Simulation summary

| crystal | functional | height of Ga above the clean surface's top atoms [Å] | displacement of Ga from the lattice site [Å] | distance from Ga to the nearest Ru [Å] | Bader charge of Ga [e] | largest displacement of a host atom [Å] |
|---|---|---|---|---|---|---|
| single gallium atom substituted into the ruthenium lattice 2.3 Å beneath the (10-11) face | rev-vdW-DF2 | -2.32 | 0.05 | 2.63 | 0.49 | 0.06 |